{"compound": "CdZn2Se3", "space_group": "No. 11", "system": "atomically thin sheet, 1 layer", "method": "rVV10", "ionization energy [eV]": 6.04}
{"compound": "(100)-oriented AlBN2 surface", "space_group": "No. 115", "system": "12.6 Å film", "method": "TASK", "ionization energy [eV]": 5.51}
{"compound": "Si2Te", "space_group": "No. 63", "system": "atomically thin sheet, 2 layers", "method": "HLE17", "ionization energy [eV]": 5.27}
{"compound": "(110)-oriented CuBO2 surface", "space_group": "No. 122", "system": "15.2 Å film", "method": "DFT-LDA", "ionization energy [eV]": 5.01}